Calculated properties

PdSnP in P21/c, no. 14 by r²SCAN => NN Pd–P separation 2.41 angstrom, NN Sn–P separation 2.58 angstrom
NaTlCaCl4 in Imma, no. 74 by r²SCAN+rVV10 => electron effective mass 1.70 m₀